With r²SCAN, we obtain for EuPtAgGe₂ (I-4m2) (remark: not the ground state; without LO-TO splitting) an ω_max(Γ) of 229 1/cm. With PET-MAD-S 1.6 (machine-learned potential), we obtain for MgPbSeS (P1) (remark: without LO-TO splitting) an ω_max(Γ) of 363 1/cm. Calculations on In₂Ga₃N₂As₃ (Imm2) with MACE-MPA-0 (machine-learned potential) (remark: doubtful: it relaxed to a cell whose proportions differ from the given one's by over 8%; without LO-TO splitting) yield an ω_max(Γ) of 411 1/cm. Calculations on In2TaAlB8 (P6/mmm) with SevenNet-l3i5 (machine-learned potential) (remark: without LO-TO splitting) yield an ω_max(Γ) of 794 1/cm. Calculations on Ca₃Al₂As₄ (C2/c) with r²SCAN (remark: without LO-TO splitting) yield an ω_max(Γ) of 368 1/cm. Calculations on RbSnH (Ama2) (in the KSnH lattice) with PBEsol (remark: without LO-TO splitting) yield an ω_max(Γ) of 1513 1/cm. Calculations on BaMgC₄ (Cmmm) (in the CaMgC₄ lattice) with r²SCAN (remark: without LO-TO splitting) yield an ω_max(Γ) of 2100 1/cm. Calculations on Cd₄HgSeTe₄ (R3m) with r²SCAN (remark: without LO-TO splitting) yield an ω_max(Γ) of 181 1/cm. With MACE-MPA-0 (machine-learned potential), we obtain for MgScRu (P-62m) (remark: without LO-TO splitting) an ω_max(Γ) of 299 1/cm. With PBEsol, we obtain for Pt₉MgAl₂ (P-3m1) (remark: without LO-TO splitting) an ω_max(Γ) of 294 1/cm. With HSE06, we obtain for Fr2Mn2BrCl5 (Amm2) (+1.6% uniaxial strain along [100]) (remark: not the ground state; without LO-TO splitting) an ω_max(Γ) of 261 1/cm. Calculations on ZrPd₂ (I4/mmm) with WC (remark: without LO-TO splitting) yield an ω_max(Γ) of 181 1/cm.